r²SCAN run on In3GaP4 (I-42m), (102) surface (remark: on (102), C next to In, H to P) finished: activation barrier E_a for dissociative adsorption of CH4(g) calculated with the r2SCAN functional = 1.582 eV, r2SCAN CH4* dissociation barrier = 1.70 eV, TS energy for CH4 bond scission calculated with the r2SCAN meta-GGA = 1.58 eV, r2SCAN energy of CH4 fragments coadsorbed on neighboring sites = 0.23 eV
r2SCAN+rVV10 run on NaBeAs (P63/mmc), (11-24) surface finished: surface energy = 0.88 J/m^2